Crystal & Symmetry & Case & Functional & Remark & Result & lab value \\
\hline
zinc-blende indium phosphide & F-43m & -0.5% (001) biaxial strain & DFT-PBE & - & E$_{strained}$ − E$_{unstrained}$ 0.362 meV per atom; mean in-plane stress σ$_{∥}$ (positive = tensile) -0.431 GPa & - \\
In$_{2}$GaAlO$_{6}$ & P-6m2 & - & DFT-PBEsol & doubtful & harmonic mean of the directional hole effective masses 1.810 m₀ & - \\
Fe3GaP & Pm-3m & - & DFT-PBEsol & - & cell volume per atom 13.8 A^3/atom & - \\
Al$_{4}$SeS$_{3}$ & P-3m1 & ordered P-3m1 structure with 17% unlike-atom pairs & PBEsol0 & - & calculated energy band gap 2.59 eV & - \\
CaF2-type cobalt disilicide & - & -2.25% (111) biaxial strain & GFN1-xTB (tight binding) & - & E$_{strained}$ − E$_{unstrained}$ 9.696 meV per atom; mean in-plane stress σ$_{∥}$ (positive = tensile) -5.120 GPa & - \\
TaSbO$_{5}$ & Pmc2$_{1}$ & - & PET-MAD-S 1.6 (machine-learned potential) & - & lowest ω$_{opt}$(Γ) (< 0 if imaginary) 36.10 1/cm & - \\
CuBr & P63mc & - & DFT-PBEsol & - & calculated energy band gap 0.47 eV & CuBr (F-43m): band gap 3.0 eV \\
PbBi$_{2}$SnO$_{6}$ & R3 & - & DFT (LDA) & - & cell volume per atom 15.1 A^3/atom & - \\